Calculated properties

Within RPBE at r²SCAN's lattice, C on Si's site next to interstitial Cl in diamond cubic Si in Fd-3m (charge -1, Cs but nearly C3v symmetry, local vibrational mode: the highest of 3) is found to have a harmonic vibrational frequency (64-site supercell, single k-point) of 698 cm-1.
The band of the Si-O stretch of OH bonded to Si (mixed with the motion of the slab's own bonds; 3 modes per cell) at the reacting site before the step O-H* + SiH3(NiPr2) → O-SiH3* + HNiPr2 on amorphous SiO2 with 4.1 OH/nm² (computational cell 1.5 nm² in area) was studied in r²SCAN+rVV10 (remark: such values missed their lab check in r2SCAN+rVV10; one small patch, and a learned potential made the glass), where its intensity-weighted centroid of the harmonic frequencies equals 963 cm-1 and its harmonic band position after H → D exchange equals 950 cm-1.